{"compound": "orthorhombic K3AuTe", "space_group": "Cmcm, no. 63", "method": "DFT-HSE06", "theoretical E_gap [eV]": 2.27}
{"compound": "Sc6Mg2N", "space_group": "Fm-3m", "system": "(111) surface", "method": "DFT-r2SCAN", "work function Φ [eV]": 4.02}
{"compound": "monoclinic CuAlTeS", "space_group": "Cc, no. 9", "method": "DFT-HSE06", "theoretical direct gap E_g^dir [eV]": 2.51, "theoretical band gap with SOC [eV]": 2.46}
{"compound": "orthorhombic Nb2Pd3Se8", "space_group": "Pbam, no. 55", "method": "DD-RSH-CAM with spin-orbit coupling", "theoretical E_gap [eV]": 0.83}
{"compound": "tetragonal RbInTe2(211) slab", "space_group": "I4/mcm, no. 140", "method": "DFT-r2SCAN", "γ_surf [J/m^2]": 0.24}
{"compound": "rhombohedral AlSiTe", "space_group": "R-3m, no. 166", "method": "an optimally tuned hybrid (PBE-based, with a spin-orbit correction)", "theoretical difference between the minimum direct gap and the fundamental gap with the optimally tuned hybrid functional [eV]": 0.40}
{"compound": "orthorhombic BaCuScSe3", "space_group": "Cmcm, no. 63", "method": "r2SCAN+rVV10", "net spin moment [μB per atom]": 0.00}
{"compound": "TlHfF5", "space_group": "P21/c", "method": "a fit to the RPA's screening (on r2SCAN's bands)", "inverse range of the dielectric screening [Å⁻¹]": 1.35}
{"compound": "cubic TaRu3H", "space_group": "Pm-3m, no. 221", "method": "DFT-r2SCAN", "volume per atom [A^3/atom]": 12.0}
{"compound": "hexagonal Ti5Ga3", "space_group": "P6_3/mcm, no. 193", "method": "r2SCAN+rVV10", "elongation ratio of the Wulff shape": 1, "flatness of the Wulff construction": 1.13, "proportion of the equilibrium particle surface occupied by the dominant facet type [%]": 37, "weighted surface energy of the Wulff shape [J/m^2]": 2.179, "5 nm particle formation energy [eV per atom]": -0.220, "ECS sphericity": 0.98}
{"compound": "tetragonal Li6ZnO4", "space_group": "P4_2/nmc, no. 137", "system": "lithium vacancy (V(Li))", "method": "r2SCAN+rVV10, against HSE06's band edges", "acceptor level above the VBM [eV]": 1.33, "deepest defect transition level, from the nearer of the VBM and CBM [eV]": 1.33}
{"compound": "tetragonal Ca2Pd5P2(102) slab", "space_group": "P4/mmm, no. 123", "method": "DFT-r2SCAN", "γ_surf [J/m^2]": 1.19}